Simulation summary

formula  symmetry  theory  Fröhlich α (greater of the electron and hole values)
LiScSe₂  P3m1  PBEsol's bands and phonons, by Fröhlich's formula  1.5
CaHBr  P4/nmm  PBEsol's bands and phonons, by Fröhlich's formula  2.5
Br₂H₂Th  P6₃mc  PBEsol's bands and phonons, by Fröhlich's formula  2.6